[r2SCAN+rVV10] Ca2SnTe3 in P-3m1: basal-plane hole effective mass = 0.49 m0, c-axis hole effective mass = 0.30 m0
[r2SCAN+rVV10] Rb2CaCeS4 in P2/m: n-type DOS effective mass = 36 m0, NC (300 K) = 5.4e+21 cm⁻³, E_CB2 − E_CB1 = 0.00 eV, mh = 1.3 m0, m*_DOS,h = 1.3 m0, Nv at 300 K = 3.9e+19 cm⁻³
[r2SCAN] ZrCo4Zn8 in I4/mmm: total magnetic moment per atom = 0.47 μB per atom
[r2SCAN] SrBeF₄ in P2₁/c, monoclinic: n-type DOS effective mass = 0.55 m0, NC (300 K) = 1e+19 cm⁻³, E_CB2 − E_CB1 = 1.42 eV, mh = 10 m0, m*_DOS,h = 15 m0, Nv at 300 K = 1.4e+21 cm⁻³
[r2SCAN] HfZr2Rh2PdAl3 in Amm2: interband imaginary permittivity ε″ at 3 eV = 15, interband imaginary permittivity ε″ at 5 eV = 10
[r2SCAN] Y2PtGa2 in C2/m: Fermi-level DOS including spin-orbit effects = 0.45 per eV per atom
[r2SCAN] ordered Cs₀.₅K₀.₅BF₄ in R3̄m, rhombohedral: basal-plane hole effective mass = 48 m0, c-axis hole effective mass = 22 m0
[r2SCAN] Rh3Pb2S2 in R-3m: CIE L* = 72, CIE a* = 4, CIE b* = 0.00, CIELAB chroma C* = 4
[r2SCAN+rVV10] Ca₂CeBr₆ in C2/m, monoclinic: zz component of the Ca electric-field-gradient tensor in its principal axis system = 0.39 ×10²¹ V/m², EFG asymmetry (Ca) = 0.99, size of the Ca NMR quadrupolar coupling CQ = 0.386 MHz, highest pure quadrupole resonance frequency of calcium = 0.074 MHz
[r2SCAN] SrNiIrAl₅ in Imm2, orthorhombic: shortest Ni–Al bond length = 2.25 Å, shortest Ir–Al bond length = 2.37 Å, shortest Sr–Ni bond length = 3.33 Å
[r2SCAN+U] FrCr(SeO4)2 in R-3: shortest Se–O bond length = 1.62 Å, shortest Cr–O bond length = 1.98 Å, shortest Fr–O bond length = 3.19 Å
[r2SCAN] RaCuCmO₂(BO₃) in P4bm, tetragonal: n-type DOS effective mass = 1.9 m0, NC (300 K) = 6.3e+19 cm⁻³, energy separation to the next conduction band of the same spin = 3.32 eV, mh = 0.67 m0, m*_DOS,h = 2.4 m0, Nv at 300 K = 9.4e+19 cm⁻³
[HSE06] K2LiTe2 in C2/m: calculated smallest direct band-gap energy Eg,dir = 2.13 eV, bandgap calculated with spin–orbit coupling (SOC) = 1.89 eV, calculated direct band gap with SOC = 2.01 eV
[r2SCAN] CoPtZn₂ in P4/mmm, tetragonal: g(EF) = 0.29 per eV per atom
[r2SCAN+rVV10] CdC₂O₂N₂H₆I₂ in P1̄, triclinic: VB1–VB2 splitting = 0.59 eV
[r2SCAN] Nb₃Ru₄Ga in R3̄m, rhombohedral: volume-normalized absorption cross section of a small nanosphere in water (400–700 nm) = 6.9 μm²/μm³, volume-normalized absorption cross section of a small nanosphere in water (700–1350 nm) = 3.0 μm²/μm³
[r2SCAN+rVV10] Ga₂BiAs in P4̄m2, tetragonal: incompressibility = 56 GPa
[r2SCAN] AgAu₆ in R3̄, rhombohedral: volume = 17.6 Å³/atom
[r2SCAN] Pd₆CuBi in P4/mmm, tetragonal: formation enthalpy = -0.14 eV atom⁻¹
[r2SCAN shifted to the HSE06 gap + spin-orbit coupling] Sr₃PbCl₈ in I4/mmm, tetragonal: absorption threshold for vertical transitions at α = 1 μm⁻¹ = 4.92 eV, calculated excess of the optical onset over the energy gap = 0.38 eV, absorption threshold for vertical transitions at α = 10 μm⁻¹ = 4.95 eV, absorption coefficient at 589 nm from direct transitions = 0.00 per μm, ideal solar cell efficiency for a 0.5 μm thick absorber with direct absorption only = 0.0 %
[r2SCAN+U shifted to the HSE06 gap] NiAu₂GaO₆ in C2/c, monoclinic: calculated excess of the optical onset over the energy gap = 0.04 eV, absorption threshold for vertical transitions at α = 10 μm⁻¹ = 2.67 eV, absorption coefficient at 589 nm from direct transitions = 0.00 per μm, ideal solar cell efficiency for a 0.5 μm thick absorber with direct absorption only = 17.1 %
[r2SCAN] ordered LaMg₀.₅Zn₁.₅Au₂ in P4̄m2, tetragonal: interband imaginary permittivity ε″ at 0.5 eV = 113, interband imaginary permittivity ε″ at 0.75 eV = 53, interband imaginary permittivity ε″ at 1 eV = 28, interband imaginary permittivity ε″ at 1.25 eV = 21, interband imaginary permittivity ε″ at 1.5 eV = 16, interband imaginary permittivity ε″ at 2 eV = 12
[r2SCAN shifted to the HSE06 gap] marcasite-type OsAs₂: refractive index na at 589 nm = 4.82, refractive index nb at 589 nm = 4.67, c-axis refractive index at 589 nm = 4.32
[r2SCAN] ScPd₃Cu₂ in Cmmm, orthorhombic: zz component of the Sc electric-field-gradient tensor in its principal axis system = -0.72 ×10²¹ V/m², EFG asymmetry (Sc) = 0.31, size of the Sc NMR quadrupolar coupling CQ = 3.81 MHz, highest pure quadrupole resonance frequency of scandium = 0.809 MHz
[r2SCAN+rVV10] ordered Ba₀.₅Sr₀.₅S in P6₃/mmc, hexagonal: mean Ba Bader volume = 27.9 Å^3, mean Sr Bader volume = 19.1 Å^3, mean S Bader volume = 35.6 Å^3
[r2SCAN] Sc₃Cu₂Ge₄ in C2/m, monoclinic: second-order elastic constant C46 = 2.4 GPa
[HSE06] Sn₂OBrF in Cmme, orthorhombic: calculated smallest direct band-gap energy Eg,dir = 2.67 eV, bandgap calculated with spin–orbit coupling (SOC) = 2.38 eV, calculated direct band gap with SOC = 2.65 eV
[r2SCAN] Ti₃V₂Mo₃ in Immm, orthorhombic: Drude plasma frequency = 4.88 eV, rms electron group velocity at EF = 3.28 ×10⁵ m/s, ρλ = 7.27 ×10⁻¹⁶ Ω m², ωp,min = 4.17 eV, maximum plasma frequency = 5.71 eV, resistivity–mean free path product along the best axis = 5.11 ×10⁻¹⁶ Ω m²
[r2SCAN] Zr₂VN₂ in C2/m, monoclinic: volume-normalized absorption cross section of a small nanosphere in water (400–700 nm) = 15 μm²/μm³, volume-normalized absorption cross section of a small nanosphere in water (700–1350 nm) = 5.6 μm²/μm³
[r2SCAN+U shifted to the HSE06 gap] Na₃UCl₇ in P1, triclinic: refractive index at 45° from [001] at a wavelength of 589 nm = 1.70, n(589 nm) at 39° from the a axis = 1.72, refractive index at 51° from [001] at a wavelength of 589 nm = 1.72
[r2SCAN + spin-orbit coupling] BaLa₂S₄ in Pnma, orthorhombic: magnitude of the valence-band spin splitting = 0.00 meV, VB spin-splitting coefficient α = 0.00 eV Å, conduction-electron spin splitting = 0.00 meV, conduction band spin splitting parameter αc = 0.00 eV Å
[r2SCAN] Ti₆Sn₂P in P6̄2m, hexagonal: interband imaginary permittivity ε″ at 0.5 eV = 59, interband imaginary permittivity ε″ at 0.75 eV = 48, interband imaginary permittivity ε″ at 1 eV = 38, interband imaginary permittivity ε″ at 1.25 eV = 37, interband imaginary permittivity ε″ at 1.5 eV = 30, interband imaginary permittivity ε″ at 2 eV = 14